Calculated properties

When a Ta atom (bonded to 1 O at 1.77 Å and 5 N at 2.12 to 2.38 Å; bonded to the added O; in the electrode's outer plane) at interstitial O (2.0 Å into the amorphous Al2O3 from the electrode's outer plane) in a stack of TaN(001)–amorphous Al2O3–TaN(001) junction with O added at an areal density of 4.8 nm⁻² is calculated with r2SCAN ΔSCF (remark: atoms' shifts narrowly missed their lab check; one small model of the interface; the stack has a lower, rebuilt form; includes a wider rearrangement of the stack; atoms move off their sites), the XPS binding-energy shift of Ta 4f from the same atom's defect-free value is -0.08 eV.